Computed values

r²SCAN+rVV10 predicts that the reaction Al(CH3)3(g) → Al(CH3)2* + CH3* (dissociative adsorption) at two neighbouring rebonded atoms at a step's foot (bare Si and bare Si) on otherwise hydrogen-covered silicon (001)-(2×1) surface with SB steps in the rebonded configuration (cell cross-section 4.73 nm² parallel to the surface) (remark: not checked against measurements) has an adsorption energy before reaction (negative if bound) of -0.85 eV and an energy change on going from the separated reactants to the product of -2.78 eV.